Computed values

At the rev-vdW-DF2 level, the band of the C-C stretch of CH bonded to two C (mixed with the bend of CH bonded to two C; the 3rd highest in wavenumber of 4 such; one mode per cell) at the reacting site after the step O-H* + SiPh(OMe)3 → O-SiPh(OMe)2* + MeOH on amorphous SiO2 with a surface OH density of 4.1 nm⁻² (1.5 nm² cell) (remark: one small patch, and a learned potential made the glass; the product may have lower forms) shows a mean length of the stretching bonds of 1.406 Å.